According to r2SCAN+rVV10, Y_S in free-standing monolayer 2H-WS<sub>2</sub> (remark: such values missed their lab check) has a transition level above valence band (+1/0) of 0.46 eV, a transition level below conduction band (+1/0) of 1.52 eV, a transition level relative to the vacuum level (+1/0) of -5.50 eV, a transition level above valence band (0/-1) of 1.61 eV, a transition level below conduction band (0/-1) of 0.36 eV and a transition level relative to the vacuum level (0/-1) of -4.34 eV.
According to r2SCAN with semicore states, an O atom (bonded to 2 In, 1 Ga and 1 Zn at 1.90 to 2.46 Å) in amorphous indium gallium zinc oxide with an atomic ratio of In:Ga:Zn = 5:1:6 (melt-quench model no. 4, without defects) (remark: such values missed their lab check; a learned potential made the glass) has a quadrupole coupling C_Q of ¹⁷O of -2.62 MHz.
At the ωB97M-V//ωB97X-D3(BJ) level, the gas-phase dissociative ionization e⁻ + AlMe2(OEt) → AlMe2 + OEt⁺ (rearranged) + 2 e⁻ (remark: not checked against measurements) shows a thermochemical threshold energy at 0 K of 11.30 eV.
According to HISS, an O vacancy occupied by two H in amorphous Ga-Zn oxide with Ga:Zn = 1:5 (averaged over sites) (remark: a learned potential made the glass; not checked against measurements) has a transition level below conduction band (+2/0) of 0.34 eV and a transition level below conduction band (+2/0, after any downhill hop at each charge) of 0.35 eV.
According to DFT-PBEsol, polar orthorhombic Hf<sub>0.5</sub>Zr<sub>0.5</sub>O<sub>2</sub> (space group 29) with cation-site Ca at 3.12% and compensating O vacancies on 1.56% of the O sublattice ((111)-oriented film at -1% epitaxial strain, biaxial, one Zr<sub>16</sub>Hf<sub>15</sub>CaO<sub>63</sub> special quasirandom structure, uniform switching through the t-phase) (remark: the same calculation in r2SCAN+rVV10 missed its lab check; real films switch at far lower fields) has an intrinsic coercive field from the path's steepest slope (forward) of 9.8 MV/cm and an intrinsic coercive field from the path's steepest slope (backward) of 9.7 MV/cm.
According to DFT-r2SCAN, cleavage through a sheet of interstitial He in the (111) plane of Cu (space group Fm-3m) (4.52 He per nm² or 1 per 4 primitive cells of the plane, neutral cell, cut between atomic planes 2.06 Å apart, with He on the relaxed surface after cleaving) (remark: the height means little) has a height of He above the outermost host atom of 3.72 Å.
According to DFT-PBEsol, an adsorbed Ir3 cluster on the basal plane of monolayer 1T-PtSe<sub>2</sub> (unreacted with the surface) (remark: the same calculation in r2SCAN+rVV10 missed its lab check; rests on an intact structure that is metastable against reacting with the surface; the flat form isn't level) has an energy of the heaped or upright form less the flat-lying form of -0.12 eV.
According to LAK on r2SCAN geometries, a Ga atom (bonded to 4 O; 2.96 Å from the defect) at an O vacancy (charge +2; the missing O was bonded to 2 Ga and 2 Zn; nearest metals Ga at 2.1 Å, Zn at 2.4 Å, Zn at 2.8 Å, Ga at 3.0 Å and Zn at 3.4 Å) in a-GaZnO (Ga:Zn = 1:2) (remark: such values missed their lab check; a learned potential made the glass; includes a lasting rearrangement of the glass; the sign means little, as η is near 1) has a quadrupole coupling C_Q of ⁷¹Ga of 32.1 MHz.
At the r2SCAN on HSE06 geometries level, a Nb interstitial in Si (charge 0, spin 1/2, about C3v symmetry, nucleus: Nb with 10 Si at 2.45 to 2.81 Å, part of the defect and with the most spin) (remark: transition-metal guests' couplings missed their lab check; sensitive to the k-mesh; much of the isotropic part may be the PAW potential's error; the PAW potential put a test molecule's isotropic part far off; the orbital term is left out, and may be large; in a test radical the isotropic part was over 25% off the all-electron value) shows an isotropic ⁹³Nb hyperfine coupling a of -66.6 MHz.
According to transition-state theory on r2SCAN+rVV10, the reaction Ru(PhEt)(Et-chd) → Ru(PhEt)* + Et-chd* (Ru(PhEt)(Et-chd) = (1-ethyl-1,4-cyclohexadiene)(ethylbenzene)ruthenium) at a full inhibitor layer of aniline (bound by aniline → C6H6N* + ½ H2; 4.5 per nm²), less one molecule per cell, on bare TiN(100) (1.78 nm² cell, gas at 10 Pa) (remark: not checked against measurements; a higher saddle may lie on the way; from a constrained structure, not a true saddle; its electronic state is in doubt; with estimated vibrations) has a log10 of the prefactor of the reaction from the adsorbed state in s⁻¹ (250 °C) of 13.9 and a log10 of the rate constant of the reaction from the adsorbed state in s⁻¹ (250 °C) of -10.5.
According to RPBE//rev-vdW-DF2, BBB* → B2* + B* on Rh(211) (remark: the surface itself rearranges; the saddle has no imaginary mode on a rigid slab) has an activation barrier from the adsorbed reactant of 0.55 eV.
According to ωB97M-V/SMD//B3LYP-D4, the aqueous cleavage of the Si-Si bond of SiH-Si across the dimer of a nine-atom cage cut from Si(100) and capped with H (a cluster model of silicon) by F⁻ (associative attack at 1 molar etchant, with 3 more water molecules included explicitly) (remark: this method missed its lab check; no saddle was found, so a constrained structure stands in for it) has an electronic energy of the second transition state relative to the separated reactants (Si-Si breaks) of 1.3 kJ/mol and an electronic energy of the third transition state relative to the separated reactants (Si-O forms) of 8.6 kJ/mol.